r²SCAN+rVV10 predicts that C6H6Br3N (#11) has a mean Bader basin volume (C) of 10.2 Å³, a mean Bader basin volume (H) of 4.8 Å³, a mean Bader basin volume (N) of 12.4 Å³ and a mean Bader basin volume (Br) of 38.3 Å³.